DFT results

According to r2SCAN0, wurtzite cadmium sulfide [No. 186] (remark: the highest of several in any direction) has a long-wavelength LO phonon frequency ω_LO of 306 1/cm. Measurements on it find a zone-centre LO phonon of 304 cm⁻¹ (wurtzite).